| Crystal | Symmetry | System | Method | Result |
|---|---|---|---|---|
| Ac1 Br1 O1 | P4/nmm | neutral Br vacancy (VBr), supercell of 24 atoms | r2SCAN | net spin moment of the cell 1 μB; largest spin moment on one atom 0.014 μB |
| Hf2 La1 Na1 O6 | Imm2 | neutral La antisite on the Hf site (LaHf), relative to the pure elements, supercell of 30 atoms | HSE06 | defect formation energy 5.19 eV |
| Ag2 Cd6 Sr1 Zn2 | Amm2 | - | PET-OMat-S (machine-learned potential) | volume 22.7 Å³ per atom |
| AlBiS2 | P2/c | (001) surface, 11.8 Å film | r²SCAN+SOC | work function 4.55 eV |